compound, symmetry, theory, remark, ratio of bulk to shear moduli (K/G), speed of longitudinal sound waves [km s⁻¹], S-wave velocity VS [km s⁻¹], vm [km s⁻¹], T_Debye [K], minimum lattice thermal conductivity [W/m-K]
Rh₃Pt₅, No. 119, r²SCAN, "metallic, and in good metals electrons carry most of the heat", 2.55, 4.46, 2.26, 2.54, 308, 0.83
La₂Mg₄PdAg, No. 38, r²SCAN, "metallic, and in good metals electrons carry most of the heat", 2.09, 4.12, 2.23, 2.49, 255, 0.56
CoO₂H (cobalt(III) oxyhydroxide), No. 166, r2SCAN+U, -, 2.94, 8.23, 3.98, 4.48, 678, 2.3
GaVF₃, No. 221, r2SCAN+U, -, 3.42, 5.16, 2.37, 2.67, 329, 0.94
Ba₇As₃, No. 186, r2SCAN+rVV10, "metallic, and in good metals electrons carry most of the heat", 1.71, 2.76, 1.58, 1.76, 150, 0.27
Sr₂MnO₄, No. 14, r2SCAN+U, -, 2.54, 5.12, 2.60, 2.92, 354, 0.95
Sc₂CuAu₃, No. 99, r²SCAN, "metallic, and in good metals electrons carry most of the heat", 2.49, 4.07, 2.08, 2.33, 267, 0.68
FeGaSbO₆, No. 15, r2SCAN+U, -, 2.01, 7.19, 3.93, 4.39, 592, 1.7
MgFeIn₄, No. 51, r²SCAN, "metallic, and in good metals electrons carry most of the heat", 3.30, 3.31, 1.54, 1.73, 184, 0.45
Ti2CoNiPt2Al2, P-4m2, r²SCAN, "metallic, and in good metals electrons carry most of the heat", 3.14, 5.27, 2.49, 2.81, 347, 0.99
Mg12PtIn3, P4/mmm, r²SCAN, "metallic, and in good metals electrons carry most of the heat", 2.22, 4.42, 2.35, 2.62, 283, 0.67
Co₇Si, No. 225, r²SCAN, "metallic, and in good metals electrons carry most of the heat", 2.40, 6.14, 3.18, 3.56, 479, 1.4
VNi₄Pt₄, No. 139, r²SCAN, "metallic, and in good metals electrons carry most of the heat", 2.33, 5.00, 2.61, 2.92, 370, 1.0
Sr₅Al₂Bi, No. 140, r²SCAN, "metallic, and in good metals electrons carry most of the heat", 1.54, 3.52, 2.07, 2.30, 205, 0.38
Sr2NiAgSn4, Amm2, r²SCAN, "metallic, and in good metals electrons carry most of the heat", 2.00, 3.79, 2.07, 2.31, 232, 0.50
SrMnGe, No. 129, r2SCAN+rVV10, -, 1.34, 4.42, 2.71, 2.99, 310, 0.66
RhPtAl₂, No. 139, r²SCAN, "metallic, and in good metals electrons carry most of the heat", 2.22, 5.65, 3.00, 3.35, 416, 1.1
BaMg₂V₂O₈, No. 142, r²SCAN, -, 1.73, 6.23, 3.56, 3.95, 507, 1.4
VF4, Pmna, r2SCAN+U+rVV10, -, 1.36, 4.11, 2.51, 2.77, 359, 0.96
Nb₃V₃Sb₂, No. 25, r²SCAN, "metallic, and in good metals electrons carry most of the heat", 2.18, 5.87, 3.14, 3.50, 408, 1.0
EuC₂O₂N₂, No. 161, r²SCAN, -, 4.85, 4.09, 1.64, 1.86, 243, 0.79
ordered SrMg₀.₅Zn₁.₅, No. 44, r²SCAN, "metallic, and in good metals electrons carry most of the heat", 2.63, 3.56, 1.79, 2.01, 198, 0.44
Sb4Se3, R-3m, r2SCAN+rVV10, "metallic, and in good metals electrons carry most of the heat", 1.69, 3.27, 1.88, 2.09, 204, 0.42
Ca₃Zn₂Ga, No. 123, r²SCAN, "metallic, and in good metals electrons carry most of the heat", 1.41, 4.54, 2.74, 3.03, 311, 0.66